{"formula": "gaseous Fe(thd)3", "case": "from the crystal with space group C2/c, 4 formula units per primitive cell, hypothetical packing copied from the Sc analogue, an ordered model of a disordered crystal", "xc": "r2SCAN on geometries relaxed in each spin", "energy of the S = 1/2 state relative to the S = 5/2 state [kJ/mol]": 20, "energy of the S = 3/2 state relative to the S = 5/2 state [kJ/mol]": 61}